O vacancy with Mg in place of Hf beside it near the interface of amorphous HfO2 on amorphous In2O3, z = 0.6 Å into amorphous In$_{2}$O$_{3}$, with z = 0 at interface 1
functional: HISS
remark: one site in one model; a metastable level in HSE06; the glass itself may hold the carrier; the same calculation in HSE06 missed its lab check
transition level above valence band of amorphous In2O3 (-1/-2): 2.76 eV